First-principles data

[PBEsol] the Σ9 (114)[1-10] symmetric tilt grain boundary in L12 Al3Sc (remark: not checked against measurements): grain-boundary energy, γ_GB = 0.854 J m-2
[r2SCAN] asymmetric 21.8° grain boundary (1 -5 3)/(1 -17 5) (Σ21) in bcc W (remark: not checked against measurements): grain-boundary energy γ_GB = 2.79 J m-2
[PBEsol] Σ39 (752)[-111] symmetric tilt grain boundary in bcc Ta (remark: the same calculation in r2SCAN missed its lab check): grain-boundary energy, γ_GB = 1.397 J m-2
[RPBE] Σ29(423)[11-2] STGB in a bicrystal of fcc Al (remark: the same calculation in r2SCAN missed its lab check): grain-boundary energy, γ_GB = 0.504 J m-2
[r2SCAN] Σ59 (7-13)[11-2] symmetric tilt grain boundary in fcc Ir (remark: this method missed its lab check): grain-boundary energy γ_GB = 1.906 J m-2, ΔV/A = 0.45 Å
[RPBE] symmetrical tilt grain boundary (11-24)[1-100] in hcp hafnium (remark: the same calculation in r2SCAN missed its lab check; a lower structure may exist; may depend on the cell's size; the boundary is a wide layer): grain-boundary energy, γ_GB = 0.626 J m-2
[RPBE] the Σ5 (001) twist grain boundary in fcc Cu (remark: the same calculation in r2SCAN missed its lab check): grain-boundary energy, γ_GB = 0.670 J m-2
[RPBE] (31-41) twin boundary in ruthenium with the hexagonal close-packed structure (remark: the same calculation in r2SCAN missed its lab check): grain-boundary energy, γ_GB = 1.850 J m-2
[PBEsol] Σ5 (210)[001] symmetric tilt grain boundary in θ-CuAl2 (remark: not checked against measurements): grain-boundary energy, γ_GB = 0.384 J m-2
[PBEsol] the Σ59 (7-13)[11-2] symmetric tilt grain boundary in rock-salt HfN (remark: not checked against measurements): grain-boundary energy, γ_GB = 2.284 J m-2
[RPBE] WC(31-41) twin GB (WC prototype) (remark: not checked against measurements): grain-boundary energy, γ_GB = 3.423 J m-2
[RPBE] Σ5 [001] (430)/(100) asymmetrical tilt grain boundary in face-centered cubic gold (remark: the same calculation in r2SCAN missed its lab check): grain-boundary energy, γ_GB = 0.321 J m-2
[RPBE] asymmetric 52.2° grain boundary (3 -4 0)/(2 -11 10) (Σ75) in fcc Rh (remark: not checked against measurements): grain-boundary energy γ_GB = 1.38 J m-2
[PBEsol] the Σ3 (111)[1-10] symmetric tilt grain boundary in rock-salt MgO (remark: not checked against measurements): grain-boundary energy, γ_GB = 0.661 J m-2
[HSE06] (311) twin boundary in rutile TiO2 (remark: not checked against measurements; may depend on the cell's size): grain-boundary energy, γ_GB = 0.447 J m-2
[PBEsol] the Σ3 (11-1)/(-1-15)[1-10] asymmetric tilt grain boundary in diamond-cubic Ge (remark: not checked against measurements; may depend on the cell's size): grain-boundary energy, γ_GB = 0.523 J m-2